r2SCAN predicts that the hafnium tantalum nickel phosphide HfTaNiP (P2<sub>1</sub>/m) has an average Bader charge of Hf of 1.53 e, an average Bader charge of Ta of 1.10 e, an average Bader charge of Ni of -1.10 e and an average Bader charge of P of -1.53 e.
r2SCAN gives the scandium nickel germanide Sc<sub>2</sub>Ni<sub>2</sub>Ge (Immm) an interband imaginary permittivity ε″ at 3 eV of 12 and an interband imaginary permittivity ε″ at 5 eV of 8.1.